When an O atom (in CH2O2; bonded to C, and to Si of the surface; accepting an H bond from O) of reacted HCOOH (turned into C2H5O2 (with CH3 from the slab, on Si)) on α-cristobalite SiO2(101) with 2.4 OSiMe3 and 2.4 OH per nm² (coverage 0.61 per nm²) is calculated with PBEsol ΔSCF on r2SCAN+rVV10 geometries (remark: its lab check passed, but had no case like this; one of several forms of this termination; other products may be lower), the binding energy E$_b$ of the oxygen 1s level with respect to the vacuum level of the surface without adsorbates (calibrated to one measured line) is 537.06 eV and the E$_B$(O 1s) − E$_B$(substrate O 1s) is -0.16 eV.